Computed values

* SnSSe (P2/m), sheet, 1 layer: HSEsol IP 6.77 eV
* In2AlPAs2 (100) (I-4m2), 6.2 Å film: DFT-HSE06 IP 5.51 eV
* CaLaPTe (11-20) (R3m), 15.1 Å film: DFT-HSE06 IP 4.29 eV
* KHgSe (001) (C2/m), 14.5 Å film: HSE06@PBE IP 3.66 eV